Calculated properties

The initial uptake of (1-ethyl-1,4-cyclohexadiene)(ethylbenzene)ruthenium after the inhibitor aniline (100 Pa; a layer with a one-molecule gap in each cell wherever it stays) on uncovered Ru(0001) compared with a SiOCH surrogate, methylated amorphous SiO₂ carrying 2.8 Si-bound CH₃ and 1.4 OH per nm² (p_precursor = 10 Pa) was studied in transition-state theory on r²SCAN+rVV10 (no better than guessing on published processes) (remark: this method missed its lab check on sticking probabilities; first steps on ideal surfaces, not a film's selectivity; one patch of a glass that a learned potential made; the limits are for a further step that takes 1 s or no time; the slab may have a lower form; this approach missed its lab check on selectivity; uptake on Ru(0001) may be too high; uptake on SiOCH is rough), where its lower bound on the uptake rate on Ru(0001) relative to that on SiOCH at 150 °C, as log10 equals 11.9, its lower bound on the uptake rate on Ru(0001) relative to that on SiOCH at 250 °C, as log10 equals 10.9, its lower bound on the uptake rate on Ru(0001) relative to that on SiOCH at 350 °C, as log10 equals 10.1, its upper limit of log10 of the uptake rate on Ru(0001) over that on SiOCH at 150 °C equals 14.0, its upper limit of log10 of the uptake rate on Ru(0001) over that on SiOCH at 250 °C equals 15.0 and its upper limit of log10 of the uptake rate on Ru(0001) over that on SiOCH at 350 °C equals 14.9.